Calculated properties

non-crystalline InGaZnO4 formed by cooling at 3 kelvin per picosecond, O atom (neighbours Ga at 1.81 Å (which has 4 O), In at 2.15 Å (5 O), In at 2.17 Å (7 O)), defect-free, quenched sample 6, 1 eV broadening, energy scale calibrated to ZnO's measured peak by LAK with a full core hole on r2SCAN geometries (remark: such values missed their lab check; a learned potential made the glass) => O K-edge absorption threshold (taken at a cross-section of 0.25 Mb) 531.54 eV, centre of gravity of the oxygen K-edge X-ray absorption spectrum over 528–548 eV 538.47 eV, X-ray absorption peak energy Ep (O K edge, 1st of 3 peaks) 534.3 eV, energy of the 2nd of 3 peaks in the O K-edge XANES 538.8 eV, energy of the 3rd of 3 peaks in the O K-edge XAS spectrum 545.4 eV
amorphous ternary oxide containing gallium and zinc in a mole ratio of 2 to 1, O atom (neighbours Zn at 1.96 Å (which has 5 O), Zn at 1.98 Å (5 O), Ga at 2.00 Å (4 O), Zn at 2.02 Å (4 O)), defect-free, quenched sample 2, 1 eV broadening, energy scale calibrated to ZnO's measured peak by r2SCAN with half a core hole (remark: such values missed their lab check; a learned potential made the glass) => O K-edge absorption threshold (taken at a cross-section of 0.25 Mb) 532.11 eV, centre of gravity of the oxygen K-edge X-ray absorption spectrum over 528–548 eV 539.27 eV, X-ray absorption peak energy Ep (O K edge, 1st of 3 peaks) 535.6 eV, energy of the 2nd of 3 peaks in the O K-edge XANES 539.7 eV, energy of the 3rd of 3 peaks in the O K-edge XAS spectrum 545.9 eV